compound; system; functional; remark; V(top vacuum) − V(bottom vacuum) [V]
van der Waals bilayer of monolayer GaSe-type InTe on polar monolayer α-In2Se3-type Ga2Se3; √3×√3 on 2×2 cells, rotated by 30°, the polar layer strained to fit, the polar layer's dipole away from GaSe-type InTe, which lies on its sixfold side; rev-vdW-DF2; not checked against measurements; -0.987
Ga2Se2Te quintuple layer of α-In2Se3 type (Te-Ga-Se-Ga-Se from the top); reversed polarity (4-fold metal at top), cell clamped to the polar one (4-fold metal at bottom); DFT-LDA; not checked against measurements; 1.392
HfS2 monolayer on a polar single-layer CuGaP2Se6 substrate; polar layer strained into a √3×√3 on 1×1 coincidence cell at 30° rotation, its side without copper facing HfS2 and its dipole pointing the opposite way; rev-vdW-DF2; not checked against measurements; -0.418